Calculated properties

lautite (CuAsS), (010) facet, slab thickness = 5.7 Å; DFT (PBE); ionisation energy 4.9 eV
LiSi2N3, (110) surface slab, about 9 Å thick, orientation given in the ordered crystal's axes, with sodium in place of the outermost lithium; DFT (PBE); ionisation energy 4.3 eV
CdI2-type HfSe2, atomically thin sheet, 2L; WC; ionisation energy 5.5 eV
Hg2CdTe3, (010) surface slab, thickness ≈ 14 Å, indexed as {110} in the underlying cubic cell; DFT (PBEsol); ionisation energy 5.0 eV
HfSiO4 (Cmmm), (010) surface, 9.8 Å film; HSE06@PBE; ionisation energy 8.1 eV
MgCdTe2 (P3m1), (11-20) surface, 4.6 Å film; HSE06@PBE; ionisation energy 6.3 eV
WSSe (R3m), sheet, 3 layers; PBE+D3(BJ) (remark: doubtful); ionisation energy 5.6 eV
cubic diamond (C), (111) facet, 8.2 Å thick hydrogen-passivated film; DFT (PBEsol); ionisation energy 3.7 eV